Simulation summary

Q: What does r²SCAN+D3(BJ) give for C18H12N4 (space group P-1) (external pressure of 1.5 GPa)?
A: The mean electron effective mass is 0.85 m_e.

Task: estimate the optB88-vdW result for MgO (magnesium oxide) (space group Pm-3m) (external pressure of 8 GPa).
Answer: mean electron effective mass 0.27 m_e

Q: What does vdW-DF-C09 give for Al4AsSb3 (space group I-42m)?
A: The mean electron effective mass is 0.18 m_e.

In the lab, SiC (alpha, wurtzite, P63mc) shows an electron mass of 0.6 m_e (300 K).
Q: What does PBEsol+D3(BJ) give for 21H-SiC (space group P3m1)?
A: The mean electron effective mass is 0.48 m_e.

Task: estimate the HSE06 result for M'-yttrium tantalate (applied [010]–[001] shear of +3.6%).
Answer: mean electron effective mass 1.66 m_e

Experiment gives TiO2 (anatase, I41/amd) an electron mass of 1 m_e (single crystal).
Task: estimate the mBJ result for brookite TiO2 (space group Pbca).
Answer: mean electron effective mass 1.89 m_e

Task: estimate the r²SCAN result for SrCaMgPAs (space group Cmc21) (+3.6% biaxial strain in the (100) plane).
Answer: mean electron effective mass 0.41 m_e

Q: What does LDA give for MgInGaTe4 (space group I-4)?
A: The mean electron effective mass is 0.11 m_e.

Q: What does PBEsol+D3(BJ) give for SbGaO2Se (space group P4mm)?
A: The mean electron effective mass is 0.27 m_e.

Q: What does PBEsol give for huanzalaite (magnesium tungstate) (uniaxial strain ∥ [010]: -1.5%)?
A: The mean electron effective mass is 2.49 m_e.

Q: What does r²SCAN+D4 give for C6Cl2N2S4 (space group P2_1/c) (-1.2% isotropic strain within the (001) plane)?
A: The mean electron effective mass is 1.47 m_e.

Q: What does PBEsol give for AgAsF4 (space group Pmn2_1) (fixed AgSbF4 cell)?
A: The mean electron effective mass is 0.72 m_e.

Q: What does HSE06+D3(BJ) give for C14H10N4O4 (space group P-1) (uniaxial strain ∥ [100]: -1.6%) (remark: doubtful)?
A: The mean electron effective mass is 4.07 m_e.

Q: What does rVV10 give for C6H7N3O3 (space group P2_1/c) (+1.6% isotropic strain within the (001) plane) (remark: doubtful)?
A: The mean electron effective mass is 5.57 m_e.

Q: What does MVS give for Rb3TaSeTe3 (space group R3m)?
A: The mean electron effective mass is 1.03 m_e.

Q: What does r²SCAN+D3(BJ) give for Ge2H6O2Se (space group Cmcm) (on the lattice of Ge2H6O2S) (remark: doubtful)?
A: The mean electron effective mass is 0.85 m_e.